Ti contact to α-Ga2O3(11-20)
functional: DFT (r2SCAN)
interface energy: -5.44 J/m²

Lu3Si5 contact to Si(001), with S segregation
functional: DFT (r2SCAN)
interface energy: 0.53 J/m²

MoSi2 on ZnSe(001)
functional: DFT (r2SCAN)
interface energy: 2.07 J/m²

YAg contact to AlGaN2(0001)
functional: DFT (r2SCAN)
interface energy: -0.04 J/m²